Computed values

We ran DFT (PBEsol) on DyMgCu4 (F-43m, No. 216) and found that its average linear CTE at 300 K from full quasi-harmonic PBEsol calculations is 15.9 10⁻⁶/K, its PBEsol percentage of the other modes' thermal expansion cancelled at 300 K by phonons that stiffen on expansion is 0.0 % and its PBEsol-calculated average linear TEC mismatch with a 21 × 10⁻⁶ K⁻¹ target at T = 300 K is 6.3 10⁻⁶/K.